Computed values

Compound  Symmetry  Case  Theory  Softest optical mode frequency at q = 0 (negative if unstable) [cm-1]
monoclinic PtCoSe4  P2/m, No. 10  under uniaxial strain of +3% in the [010] direction, other dimensions fixed  r2SCAN+rVV10  112.0